Calculated properties

KTl₂In₃F₁₂ (space group R3̄m, rhombohedral)
functional: r2SCAN + spin-orbit coupling
spin splitting ΔE_VB: 0.00 meV
valence-band spin-splitting coefficient α: 0.00 eV Å
conduction-band spin splitting: 0.00 meV
spin-splitting coefficient α_CB: 0.00 eV Å

PdCu₅ (space group Cmmm, orthorhombic)
functional: r2SCAN
cell volume per atom: 12.1 Å³ per atom

Ag₈SeS₂ (space group C2/m, monoclinic)
functional: r2SCAN
electronic density of states at the Fermi level N(E_F): 0.14 per eV per atom

SrNi2Si2 (space group Fddd)
functional: r2SCAN
ρλ product along the least favorable axis: 17.3 ×10⁻¹⁶ Ω m²

Li2AlB5O10 (space group P21/c)
functional: r2SCAN
calculated band gap: 6.30 eV

Nb4SiSe8 (space group R3m)
functional: r2SCAN
average volume of niobium atoms by Bader partitioning: 14.5 Å³
average volume of silicon atoms by Bader partitioning: 11.1 Å³
average volume of selenium atoms by Bader partitioning: 27.2 Å³

ZrCo (space group Cmcm, orthorhombic)
functional: r2SCAN
closest Zr–Co contact distance: 2.63 Å

PaFeSi₂ (space group Pnma, orthorhombic)
functional: r2SCAN
number of electrons in occupied 3p states per Si atom: 2.6
DOS-weighted average of E − E_F over occupied Si 3p states: -3.64 eV

C₁₂H₁₂CdI₂N₂ (space group C2/c, monoclinic)
functional: r2SCAN+rVV10
elastic constant C44: 2.4 GPa
elastic constant C55: 11.9 GPa
elastic constant C66: 2.2 GPa
elastic constant C15: 3.4 GPa
elastic constant C25: -1.7 GPa
elastic constant C35: 3.5 GPa

C7H5N3OS (space group P21/c)
functional: r2SCAN+rVV10
principal EFG component V_zz at the O site: 14.0 ×10²¹ V/m²
O quadrupolar asymmetry parameter η_Q: 0.22
size of the O NMR quadrupolar coupling C_Q: 8.67 MHz
highest pure quadrupole resonance frequency of oxygen: 2.58 MHz
principal EFG component V_zz at the S site: 21.2 ×10²¹ V/m²
S quadrupolar asymmetry parameter η_Q: 0.65

Rb2NiCrSe4 (space group Fddd)
functional: HSE06
calculated band gap: 1.45 eV

La₂IrAgGe₄ (space group Amm2, orthorhombic)
functional: r2SCAN
interband ε_2 at 3 eV: 13
interband ε_2 at 5 eV: 9.5

La₂Rh₄Sn₃Bi (space group P4̄m2, tetragonal)
functional: r2SCAN
remark: metallic, and in good metals electrons carry most of the heat
bulk modulus divided by modulus of rigidity: 4.51
speed of sound (longitudinal): 4.00 km/s
transverse sound velocity: 1.65 km/s
average acoustic velocity: 1.87 km/s
Debye temperature θ_D: 198 K
κ_min: 0.51 W/(m·K)

Sr₃AuGa (space group C2/m, monoclinic)
functional: r2SCAN
average QTAIM charge of Sr: 1.06 e
average QTAIM charge of Au: -1.80 e
average QTAIM charge of Ga: -1.39 e

NiCo3O8 (space group C2/m)
functional: r2SCAN+U
electron effective mass: 1.60 m0

Ni₃Cr₂V(PO₄)₆ (space group R3, rhombohedral)
functional: r2SCAN+U
electronic density of states at the Fermi level N(E_F): 0.24 per eV per atom